{"compound": "Rb2CuVS4", "space_group": "Fddd", "method": "r2SCAN meta-GGA", "incompressibility [GPa]": 22}
{"compound": "Li4Ba3As4", "space_group": "Immm", "method": "r2SCAN+rVV10", "incompressibility [GPa]": 41}
{"compound": "TmTaC2", "space_group": "R-3m", "method": "r2SCAN meta-GGA", "incompressibility [GPa]": 232}
{"compound": "FeCo4", "space_group": "I4/m", "method": "r2SCAN meta-GGA", "incompressibility [GPa]": 204}
{"compound": "K2Bi8Se13", "space_group": "C2/m", "method": "r2SCAN+rVV10", "incompressibility [GPa]": 34}
{"compound": "FeNi8", "space_group": "C2/m", "method": "r2SCAN meta-GGA", "incompressibility [GPa]": 216}
{"compound": "Zr2ZnGa2", "space_group": "P4/mbm", "method": "r2SCAN meta-GGA", "incompressibility [GPa]": 118}
{"compound": "BaY2Se4", "space_group": "Pnma", "method": "r2SCAN meta-GGA", "incompressibility [GPa]": 55}
{"compound": "Hf2S", "space_group": "P63/mmc", "method": "GGA-PBEsol", "incompressibility [GPa]": 142}
{"compound": "antiperovskite Nd3InN", "space_group": "Pm-3m", "method": "r2SCAN meta-GGA", "incompressibility [GPa]": 81}
{"compound": "InGa7O12", "space_group": "P-1", "method": "r2SCAN meta-GGA", "incompressibility [GPa]": 174}
{"compound": "Y16Mo15O44(AsO4)", "space_group": "P-1", "method": "r2SCAN+U", "incompressibility [GPa]": 184}
{"compound": "La3Cu11", "space_group": "Immm", "method": "r2SCAN+rVV10", "incompressibility [GPa]": 94}
{"compound": "TiMnSb", "space_group": "P4/nmm", "method": "r2SCAN meta-GGA", "incompressibility [GPa]": 87}
{"compound": "Li2ZnSiS4", "space_group": "I-4", "method": "r2SCAN meta-GGA", "incompressibility [GPa]": 49}
{"compound": "AgHgS", "space_group": "C2/m", "method": "r2SCAN meta-GGA", "incompressibility [GPa]": 27}
{"compound": "YCuTe2", "space_group": "P2/m", "method": "r2SCAN meta-GGA", "incompressibility [GPa]": 47}
{"compound": "Cu7MnCr8O32", "space_group": "P-1", "method": "r2SCAN+U", "incompressibility [GPa]": 81}
{"compound": "Tb5GeTe5", "space_group": "C2/m", "method": "r2SCAN meta-GGA", "incompressibility [GPa]": 53}
{"compound": "Pt2Mo-type MoNi2", "method": "r2SCAN meta-GGA", "incompressibility [GPa]": 257}
{"compound": "Ti5Te4", "space_group": "I4/m", "method": "r2SCAN+rVV10", "incompressibility [GPa]": 35}
{"compound": "YNi4B", "space_group": "P6/mmm", "method": "r2SCAN meta-GGA", "incompressibility [GPa]": 174}
{"compound": "Sr5Cr5O14", "space_group": "R-3m", "method": "r2SCAN meta-GGA", "incompressibility [GPa]": 131}
{"compound": "KNdO2", "space_group": "R-3m", "method": "r2SCAN meta-GGA", "incompressibility [GPa]": 78}